Hf3NbC4 [Pm-3m, cubic], same cell size and shape as Hf3ZrC4 / HSE03 / theoretical electronic band gap 0.00 eV
SrTa2O6 [Pbam, orthorhombic] / r²SCAN / highest phonon frequency at q = 0 for the cell used in the calculation 867.7 cm⁻¹
Mg2Pd [P-3m1] / AM05 / theoretical electronic band gap 0.00 eV
CdHfZn [I4mm, tetragonal] / PBEsol / min. optical phonon freq. at Γ (imag. as negative) 95.73 cm⁻¹ / ab-plane electron-phonon resistivity at 300 K 12.53 μΩ cm / e-ph resistivity at 300 K (I ∥ c) 31.73 μΩ cm / EPC constant λ 0.320 / electron mean free path at 300 K 8.233 nm